{"formula": "VW4Si10 (vanadium tungsten silicide)", "sg": "Fmmm, #69", "case": "neutral W vacancy defect (Va_W) (site 2 of 2), 45-atom supercell", "xc": "vdW-DF3-opt2", "near-Fermi-level density of states (DOS, window half-width ≈ 0.4 eV) [states/eV per atom]": 0.258}
{"formula": "Hf8Al", "sg": "I4/mmm", "case": "(001) surface, 4.3 Å film", "xc": "PBEsol", "near-Fermi-level density of states (DOS, window half-width ≈ 0.2 eV) [states/eV per atom]": 1.005}